Calculated properties

Within DFT-r2SCAN, a Ga atom (bonded to 4 O; 3.76 Å from the defect) at interstitial H (charge +1; as a hydroxyl; nearest metals Zn at 2.4 Å, Zn at 2.4 Å, Ga at 2.7 Å, In at 2.9 Å and Zn at 3.4 Å) in amorphous InGaZnO4 with a low mass density of 4.75 g cm⁻³ (remark: such values missed their lab check; a learned potential made the glass) is found to have a quadrupole coupling C_Q of ⁷¹Ga of 13.0 MHz and a field-gradient asymmetry η of 0.63.